Relaxed structures from a DFT study of P substituting for Si at the coincidence interface of tetragonal MoSi2(110) with Ti(0001)

They can include metastable forms and reference structures, such as a clean host or a free molecule. Learned potentials proposed many of the starting structures, and made any amorphous part.

A slab (Mo24PSi47Ti36, net moment 10 μB), relaxed in r2SCAN with the first 21 atoms held:
108
Lattice="9.0347 0 0 4.4959 7.8367 0 0 0 33.43" pbc="T T F"
Ti 10.516 4.363 13.016
Ti 2.945 1.771 13.257
Ti 9.066 1.794 13.306
Ti 4.446 4.381 13.315
Ti 7.566 4.384 13.306
Ti 8.995 6.923 13.257
Ti 12.007 6.926 13.315
Ti 5.987 1.74 13.469
Ti 5.987 6.973 13.479
Si 1.507 1.672 15.484
Si 3.769 3 15.485
Si 8.193 3.018 15.507
Si 3.794 5.703 15.51
Si 8.194 5.725 15.484
Si 10.472 7.026 15.485
Mo 10.506 4.357 15.568
Mo 3.746 0.442 15.699
Mo 8.253 0.444 15.681
Mo 5.991 4.351 15.681
Si 5.982 1.737 15.907
Si 6.004 6.983 15.912
Ti 2.998 0.005 6.521
Ti 9.025 0.008 6.538
Ti 4.502 2.619 6.532
Ti 7.51 2.618 6.519
Ti 9 5.237 6.539
Ti 12.031 5.236 6.518
Ti 6.012 0.01 6.559
Ti 10.521 2.608 6.57
Ti 5.998 5.233 6.563
Ti 3.027 1.72 8.691
Ti 8.964 1.736 8.698
Ti 6.011 1.769 8.712
Ti 4.481 4.344 8.693
Ti 7.496 4.324 8.695
Ti 10.527 4.386 8.664
Ti 5.992 6.99 8.717
Ti 8.979 6.988 8.69
Ti 12.023 6.968 8.691
Ti 10.52 2.593 10.972
Ti 8.982 5.245 10.982
Ti 3.027 5.257 11.002
Ti 6.024 0.048 11.081
Ti 4.54 2.612 11.088
Ti 7.478 2.604 11.108
Ti 6.001 5.292 11.093
Ti 4.537 7.82 11.1
Ti 7.44 7.814 11.078
Si 9.395 3.714 17.79
Si 11.621 5.003 17.791
Si 4.844 1.078 17.946
Si 9.387 1.099 17.863
Mo 2.608 2.402 17.866
Mo 7.149 2.413 17.923
Si 4.858 3.71 17.861
Si 7.123 5.008 17.863
Mo 4.833 6.305 17.923
Mo 9.376 6.316 17.866
Si 7.14 7.641 17.947
Si 11.629 7.617 17.862
Si 1.489 1.76 20.129
Si 3.72 3.053 20.128
Si 8.256 3.054 20.15
Mo 10.508 4.359 20.139
Si 8.262 5.665 20.129
Si 10.493 6.957 20.128
Mo 3.743 0.441 20.167
Mo 8.26 0.44 20.152
Si 6.015 1.756 20.159
Mo 5.991 4.359 20.152
Si 3.725 5.663 20.151
Si 5.967 6.961 20.161
Si 4.867 1.091 22.409
Si 9.38 1.089 22.403
Mo 2.609 2.399 22.408
Mo 7.129 2.401 22.411
Si 4.868 3.711 22.405
Si 9.394 3.713 22.405
Si 7.11 5.007 22.403
Si 11.624 5.005 22.409
Mo 4.852 6.315 22.41
Mo 9.373 6.319 22.408
Si 7.118 7.627 22.414
Si 11.636 7.625 22.405
Mo 8.259 0.438 24.648
Mo 5.988 4.359 24.648
Mo 3.727 0.431 24.669
Si 1.487 1.759 24.681
Si 6.019 1.759 24.677
Si 3.72 3.041 24.691
Si 8.242 3.046 24.696
Mo 10.511 4.36 24.672
Si 3.747 5.675 24.705
Si 8.259 5.664 24.681
Si 5.968 6.962 24.672
Si 10.483 6.963 24.691
Mo 2.62 2.351 26.831
Mo 7.123 2.398 26.833
Mo 4.904 6.346 26.837
Mo 9.337 6.352 26.831
Si 4.913 1.118 26.886
Si 9.315 1.114 26.932
Si 4.884 3.746 26.936
Si 7.1 4.938 26.932
Si 11.674 7.622 26.936
P 7.189 7.669 26.923
Si 9.434 3.737 26.962
Si 11.613 4.999 26.97

A slab (Mo24PSi47Ti36, net moment 10 μB), relaxed in r2SCAN with the first 21 atoms held:
108
Lattice="9.0347 0 0 4.4959 7.8367 0 0 0 33.43" pbc="T T F"
Ti 10.516 4.363 13.016
Ti 2.945 1.771 13.257
Ti 9.066 1.794 13.306
Ti 4.446 4.381 13.315
Ti 7.566 4.384 13.306
Ti 8.995 6.923 13.257
Ti 12.007 6.926 13.315
Ti 5.987 1.74 13.469
Ti 5.987 6.973 13.479
Si 1.507 1.672 15.484
Si 3.769 3 15.485
Si 8.193 3.018 15.507
Si 3.794 5.703 15.51
Si 8.194 5.725 15.484
Si 10.472 7.026 15.485
Mo 10.506 4.357 15.568
Mo 3.746 0.442 15.699
Mo 8.253 0.444 15.681
Mo 5.991 4.351 15.681
Si 5.982 1.737 15.907
Si 6.004 6.983 15.912
Ti 3.006 0.013 6.52
Ti 4.512 2.63 6.55
Ti 7.516 2.626 6.516
Ti 12.034 5.246 6.512
Ti 6.016 0.02 6.554
Ti 9.034 0.02 6.554
Ti 10.527 2.62 6.565
Ti 6.001 5.244 6.556
Ti 9.007 5.248 6.561
Ti 3.021 1.724 8.69
Ti 6.029 1.769 8.718
Ti 8.972 1.759 8.703
Ti 7.484 4.326 8.696
Ti 4.484 4.37 8.694
Ti 10.547 4.387 8.669
Ti 6.01 6.99 8.72
Ti 8.987 7.011 8.697
Ti 12.02 6.971 8.689
Ti 1.493 2.595 10.977
Ti 8.981 5.247 10.979
Ti 3.029 5.265 11.005
Ti 6.03 0.052 11.086
Ti 4.54 2.614 11.086
Ti 7.482 2.611 11.107
Ti 6.008 5.296 11.098
Ti 4.537 7.823 11.098
Ti 7.443 7.821 11.079
Si 9.395 3.714 17.789
Si 11.622 5.004 17.787
Si 4.843 1.078 17.945
Si 9.386 1.099 17.86
Mo 2.608 2.402 17.869
Mo 7.149 2.413 17.925
Si 4.858 3.71 17.86
Si 7.123 5.008 17.861
Mo 4.834 6.305 17.926
Mo 9.376 6.316 17.869
Si 7.141 7.641 17.947
Si 11.629 7.617 17.86
Si 1.49 1.761 20.126
Si 3.72 3.053 20.128
Si 8.253 3.053 20.148
Mo 10.509 4.359 20.136
Si 8.263 5.666 20.126
Si 10.493 6.957 20.128
Mo 3.744 0.441 20.171
Mo 8.258 0.442 20.156
Si 6.014 1.756 20.158
Mo 5.991 4.356 20.156
Si 3.726 5.663 20.151
Si 5.967 6.961 20.159
Si 4.863 1.089 22.415
Si 9.388 1.081 22.397
Mo 2.606 2.4 22.41
Mo 7.141 2.409 22.436
Si 4.872 3.71 22.407
Si 9.4 3.717 22.372
Si 7.108 5.018 22.397
Si 11.623 5.004 22.407
Mo 4.85 6.314 22.416
Mo 9.373 6.315 22.41
Si 7.117 7.627 22.418
Si 11.637 7.629 22.407
Mo 6.015 4.346 24.65
Mo 3.738 0.438 24.655
Mo 8.261 0.467 24.65
Si 1.51 1.738 24.695
Si 5.974 1.732 24.688
P 8.21 3.028 24.689
Si 3.712 3.05 24.692
Mo 10.489 4.347 24.652
Si 3.737 5.67 24.691
Si 8.253 5.694 24.695
Si 5.96 6.957 24.694
Si 10.487 6.951 24.692
Mo 2.607 2.402 26.837
Mo 7.15 2.413 26.782
Mo 4.848 6.313 26.832
Mo 9.375 6.316 26.837
Si 4.842 1.077 26.943
Si 4.905 3.716 26.936
Si 11.61 4.997 26.927
Si 7.141 7.641 26.937
Si 11.658 7.655 26.936
Si 9.37 1.066 26.951
Si 9.432 3.735 26.978
Si 7.086 5.01 26.951
